Computed values

We ran GGA-PBEsol on Ta3WMo4N4 (space group P4mm) (-1.5% biaxial strain in the (001) plane) (remark: doubtful) and found that its total energy per atom referenced to zero strain is 11.16 meV/atom.
We ran SevenNet-l3i5 (machine-learned potential) on TiMoSi4 (space group Amm2) (+1.2% biaxial strain in the (100) plane) and found that its total energy per atom referenced to zero strain is 1.640 meV/atom and its mean in-plane stress (negative in compression) is 1.565 GPa.
When Fe2CoNi (space group Pmmm) (+2% biaxial strain in the (100) plane) is calculated with EAM (force field), the total energy per atom referenced to zero strain is 7.618 meV/atom and the mean in-plane stress (negative in compression) is 5.229 GPa.
We ran GGA-PBE on chalcopyrite CuInSe2 (space group I-42d) (+2% uniaxial strain along [001]) and found that its total energy per atom referenced to zero strain is 1.031 meV/atom.
When ordered MoS0.5Se1.5 (space group P-6m2) (-0.5% biaxial strain in the (0001) plane) is calculated with MACE-MPA-0+D3(BJ) (machine-learned potential), the total energy per atom referenced to zero strain is 0.761 meV/atom and the mean in-plane stress (negative in compression) is -1.260 GPa.
When Al6P5N (space group P31m) (+2.4% biaxial strain in the (0001) plane, other dimensions held) is calculated with PET-OMAD-S (machine-learned potential), the total energy per atom referenced to zero strain is 14.47 meV/atom and the mean in-plane stress (negative in compression) is 5.038 GPa.
When ordered GaP0.5As0.5 (space group P3m1) (+1.6% uniaxial strain along [0001]) is calculated with PET-OMat-S+D3(BJ) (machine-learned potential), the total energy per atom referenced to zero strain is 2.610 meV/atom and the uniaxial stress (tension positive) is 2.393 GPa.
When ordered Si0.5Ge0.5 (space group P3m1) (+2% biaxial strain in the (10-10) plane) is calculated with PET-MAD-S 1.6 (machine-learned potential), the total energy per atom referenced to zero strain is 8.884 meV/atom and the mean in-plane stress (negative in compression) is 3.133 GPa.